Calculated properties

| Formula | Symmetry | Case | Functional | Remark | Result |
|---|---|---|---|---|---|
| KNaLaNbO5 | P4/nmm, tetragonal | (1 0 0) facet, t_film = 11.5 Å | r2SCAN+rVV10 | - | E_vac − E_CBM 1.28 eV |
| La3IrSn3Ge2 | P-62m, hexagonal | (10-10) facet, t_film = 19.8 Å | r2SCAN | doubtful: the cells may differ in a second way, such as a distortion that only some of them made, so their differences needn't come from the stated change | film thickness (nucleus to nucleus) 18.40 Å |
| Li2AgPSe4 | I-42m, tetragonal | - | r2SCAN | doubtful | conduction-band effective mass 0.50 m_e |
| Ti8Ni2CuAg | I4/mmm, tetragonal | - | MACE-MPA-0 (machine-learned potential) | - | formation energy per atom -0.19 eV/atom |